Q: What does PBE give for the (010) face of Sr2CuO3 (distrontium cuprate) [Immm] (4.0-Å-thick slab)?
A: The ⟨dNN⟩ is 2.091 Å, the film thickness measured between the outermost atomic centers is 2.786 Å and the shortest interatomic distance is 1.891 Å.

Task: estimate the r2SCAN+D3(BJ) result for a sheet of PtTe [R-3m] (4 layers).
Answer: ⟨dNN⟩ 2.596 Å, thickness d from the bottommost to the topmost atom 24.23 Å and mean spacing of neighbouring layers 6.753 Å

Q: What does PBEsol give for the Pt2GeCO2(010) surface [Pc] (5.4-Å-thick slab)?
A: The ⟨dNN⟩ is 1.676 Å, the film thickness measured between the outermost atomic centers is 6.220 Å and the shortest interatomic distance is 1.187 Å.

Q: What does PBEsol give for the ordered Hf0.5Ti0.5Si2(001) surface [C2/m] (6.4-Å-thick slab)?
A: The ⟨dNN⟩ is 2.471 Å, the film thickness measured between the outermost atomic centers is 5.425 Å and the shortest interatomic distance is 2.352 Å.

Task: estimate the PBEsol result for a film, in (001) orientation, of MgCuAl2 (approximately 14 Å thick, with Cd on the outermost Al sites).
Answer: ⟨dNN⟩ 2.558 Å, thickness d from the bottommost to the topmost atom 13.76 Å and distance from a substituted site to the nearest host atom in the film 2.659 Å

Task: estimate the PBE result for the fcc rhodium(001) surface (17.2-Å-thick slab).
Answer: ⟨dNN⟩ 2.681 Å, film thickness measured between the outermost atomic centers 15.18 Å and shortest interatomic distance 2.650 Å

Q: What does PBEsol give for the InGaAl2O6(10-10) surface [P-3m1] (11.0-Å-thick slab)?
A: The ⟨dNN⟩ is 1.893 Å, the film thickness measured between the outermost atomic centers is 10.54 Å and the shortest interatomic distance is 1.732 Å.

Task: estimate the PBEsol result for the (11-20) surface of InAlCO [P3m1] (3.4 Å film).
Answer: ⟨dNN⟩ 1.878 Å, film thickness measured between the outermost atomic centers 2.092 Å and shortest interatomic distance 1.778 Å

Task: estimate the PBEsol result for the ordered CdS0.8Te0.2(11-20) surface [R3m] (4.2-Å-thick slab).
Answer: ⟨dNN⟩ 2.481 Å, film thickness measured between the outermost atomic centers 3.246 Å and shortest interatomic distance 2.447 Å

Task: estimate the PBE result for the body-centered cubic molybdenum(111) surface (10.0-Å-thick slab).
Answer: ⟨dNN⟩ 2.586 Å, film thickness measured between the outermost atomic centers 8.592 Å and shortest interatomic distance 2.462 Å

Q: What does PBE+D3(BJ) give for a free-standing 2D crystal of MoSeTe [C2/m] (2-layer slab)?
A: The ⟨dNN⟩ is 2.591 Å, the thickness d from the bottommost to the topmost atom is 10.38 Å and the mean spacing of neighbouring layers is 6.705 Å.

Q: What does PBEsol give for the Cs2LiVS4(100) surface [Fddd] (7.3-Å-thick slab)?
A: The ⟨dNN⟩ is 2.466 Å, the film thickness measured between the outermost atomic centers is 6.649 Å and the shortest interatomic distance is 2.081 Å.

Task: estimate the PBEsol result for the B2 CuZn(110) surface (10.3-Å-thick slab).
Answer: ⟨dNN⟩ 2.499 Å, film thickness measured between the outermost atomic centers 8.422 Å and shortest interatomic distance 2.478 Å

Task: estimate the PBE result for the (010) surface of BaPI [Cc] (12.7 Å film) (remark: doubtful: the cells may differ in a second way, such as a distortion that only some of them made, so their differences needn't come from the stated change).
Answer: ⟨dNN⟩ 2.847 Å, film thickness measured between the outermost atomic centers 13.14 Å and shortest interatomic distance 2.068 Å

Q: What does PBE give for the (11-20) surface of Nb3VC2 [P3m1] (6.2 Å film)?
A: The ⟨dNN⟩ is 2.066 Å, the film thickness measured between the outermost atomic centers is 4.629 Å and the shortest interatomic distance is 1.937 Å.

Task: estimate the PBE result for the ordered InP0.4As0.6(11-20) surface [R3m] (6.5-Å-thick slab).
Answer: ⟨dNN⟩ 2.605 Å, film thickness measured between the outermost atomic centers 4.907 Å and shortest interatomic distance 2.543 Å